monoclinic MgMnCl4 in P2/c, monoclinic, double counting: following, kelvin: 600 | PBEsol+DMFT at 600 K | site-averaged persistent magnetic moment μ_Mn in DMFT: 4.9 Bohr magnetons